Calculated properties

- zircon-type HfSiO₄, Si–vacancy complex (Si_Hf–V_O), most stable configuration of each charge state: DD-r2SCAN (remark: not checked against measurements) relaxation volume for q = -1, E_F at the VBM -0.6 Å3, relaxation volume of the defect with charge -1, electron chemical potential at the CBM -4.5 Å3
- cubic ZnSe, substitutional As impurity at the Se site, most stable configuration of each charge state: hybrid DFT (HSE06) (remark: the spin is unsure; not checked against measurements) relaxation volume for q = +1, E_F at the VBM 19.9 Å3, relaxation volume of the defect with charge +1, electron chemical potential at the CBM 31.5 Å3, lower bound over defect orientations of the formation energy change per unit tensile biaxial strain in the (001) plane, charge +1, Fermi level at VBM -105 meV/%, maximum dE_f/dε over defect orientations for biaxial tensile strain in the (001) plane, q = +1, E_F at the VBM 12 meV/%, lowest slope of formation energy vs. tensile strain among defect orientations, uniaxial stress along [110], charge +1, Fermi level at the valence band maximum -54 meV/%, max ∂E_form/∂ε for [110] uniaxial stress, tension positive, maximum taken over orientations, charge state q = +1, ε_F = VBM 35 meV/%
- 4H-SiC (space group P63mc), Sc on Si's site next to interstitial O, in its lowest form at each charge: DD-r2SCAN (remark: not checked against measurements) relaxation volume for q = -1, E_F at the VBM 19.1 Å3, relaxation volume of the defect with charge -1, electron chemical potential at the CBM 18.7 Å3, formation energy shift per percent of tensile biaxial (001) strain, q = -1, at E_F = E_V -665 meV/%, lowest slope of formation energy vs. tensile strain among defect orientations, uniaxial stress along [100], charge -1, Fermi level at the valence band maximum -329 meV/%, max ∂E_form/∂ε for [100] uniaxial stress, tension positive, maximum taken over orientations, charge state q = -1, ε_F = VBM -138 meV/%
- HfZrO₄ (hafnium zirconium oxide) (space group Pc), C–Y complex (C_O–Y_Hf), ordered alloy, lowest-energy configuration for each charge state: DD-r2SCAN (remark: not checked against measurements) relaxation volume for q = +1, E_F at the VBM 11.0 Å3, relaxation volume of the defect with charge +1, electron chemical potential at the CBM 13.2 Å3, formation energy shift per percent of tensile biaxial (001) strain, q = +1, at E_F = E_V -260 meV/%, strain sensitivity of the charged-state formation energy at the VBM, q = +1, uniaxial tensile stress along [100], signed per unit tensile strain -22 meV/%